| Formula | Space group | Case | Method | Remark | Surface energy [J/m²] |
|---|---|---|---|---|---|
| K$_4$CdAsP(101) | I4mm | - | DFT-r2SCAN | - | 0.13 |
| TiTaFe$_6$(10$\bar{1}$1) | R$\bar{3}$m | - | DFT-r2SCAN | - | 2.50 |
| FeNiSi(112) | Pnma | - | DFT-r2SCAN | - | 2.00 |
| Ba$_4$Ni$_2$O$_7$(100) | C2/m | - | DFT-r2SCAN | - | 0.36 |
| Sm$_2$CrCo$_3$Si$_4$(103) | P$\bar{4}$m2 | - | DFT-r2SCAN | - | 1.62 |
| Cd$_3$CoCr$_8$S$_{16}$(10$\bar{1}$0) | P6$_3$mc | - | DFT-r2SCAN | - | 1.12 |
| CoPd5Si3 | Amm2 | (010) surface | DFT-r2SCAN | - | 1.55 |
| Hf$_4$CrNi$_3$As$_4$(100) | Pm | - | DFT-r2SCAN | - | 1.75 |
| MnRuIrBe(001) | P4mm | - | DFT-r2SCAN | - | 2.50 |
| V$_2$MoIn(100) | Fm$\bar{3}$m | - | DFT-r2SCAN | - | 2.08 |
| Th$_2$Fe$_9$Si(10$\bar{1}$0) | P3m1 | - | DFT-r2SCAN | - | 1.84 |
| Ti$_2$Mn$_2$FeAl(001) | Cmcm | - | DFT-r2SCAN | - | 1.95 |
| PbHg2F6 | Cmce | (131) surface | DFT-r2SCAN | - | 0.24 |
| Mn3Ir4Ge | R-3m | (0001) surface | DFT-r2SCAN | - | 1.88 |
| V$_3$SnSb$_2$(20$\bar{1}$) | P2$_1$/m | - | DFT-r2SCAN | - | 0.82 |
| Ca$_2$PdWO$_6$(10$\bar{1}$) | P2$_1$/c | - | DFT-r2SCAN | - | 0.68 |
| c-boron arsenide(211) | - | - | r²SCAN+rVV10 | may be polar | 2.12 |
| Nb$_3$VN$_4$(10$\bar{1}$2) | P6$_3$/mmc | - | DFT-r2SCAN | - | 2.50 |
| chalcopyrite silver gallium selenide(110) | - | - | DFT-r2SCAN | - | 0.34 |
| NiPd$_2$Zn(100) | I4/mmm | - | DFT-r2SCAN | - | 1.57 |
| TiMnOsAl(100) | F$\bar{4}$3m | - | r²SCAN+rVV10 | - | 2.55 |
| Nb$_4$WMo$_2$Bi(101) | Pmmm | - | DFT-r2SCAN | - | 2.23 |
| VCrCo$_2$Si$_2$(11$\bar{2}$) | P2$_1$/m | - | DFT-r2SCAN | - | 2.37 |
| MoCrRu$_4$ZnAl(312) | P4/mmm | - | DFT-PBEsol | - | 2.90 |